{"formula": "reconstructed β-Si3N4(0001) surface, free of adsorbates", "case": "one impact of a neutral 25 eV O atom, incident along the normal, aimed at a point 0.1 Å from the highest Si atom, on a line that passes 0.10 Å from Si 0.6 Å below the top and 1.66 Å from N at the top, slab at 0 K, at the moment of the greatest force on the projectile", "xc": "r²SCAN+rVV10 on r²SCAN geometries", "remark": "not checked against measurements; one trajectory, not a mean", "E_pot relative to the resting slab plus the isolated projectile [eV]": 17.10}
{"formula": "chlorinated HfO2(-111) (monoclinic) with 2.3 terminal Cl and 6.9 bridging Cl per square nanometre", "case": "one impact of a neutral 25 eV Ar atom, incident along the normal, aimed at a point 0.1 Å from the middle of the widest gap between the top atoms, on a line that passes 0.14 Å from O 0.6 Å below the top and 1.89 Å from Hf 0.1 Å below the top, slab at 0 K, at the moment of the greatest force on the projectile", "xc": "PBEsol on r²SCAN geometries", "remark": "not checked against measurements; one trajectory, not a mean", "E_pot relative to the resting slab plus the isolated projectile [eV]": 11.47}
{"formula": "Si(111) fully capped with H on top Si sites, 7.8 nm⁻² of which have been exchanged for F", "case": "one impact of a neutral 50 eV Ar atom, incident along the normal, on a line that passes 1.72 Å from F 1.6 Å above the top and 1.72 Å from Si at the top, slab at 0 K, at the moment of the greatest force on the projectile", "xc": "r²SCAN+rVV10 on r²SCAN geometries", "remark": "not checked against measurements; one trajectory, not a mean", "E_pot relative to the resting slab plus the isolated projectile [eV]": 24.40}
{"formula": "α-cristobalite SiO2(101) at 4.9 single silanols nm⁻² after addition of HF (2.5 nm⁻²)", "case": "one impact of a neutral 50 eV Ar atom, incident along the normal, on a line that passes 1.30 Å from O 1.1 Å below the top and 0.26 Å from Si 2.1 Å below the top, slab at 0 K, at the moment of the greatest force on the projectile", "xc": "r2SCAN meta-GGA", "remark": "not checked against measurements; one trajectory, not a mean", "E_pot relative to the resting slab plus the isolated projectile [eV]": 25.92}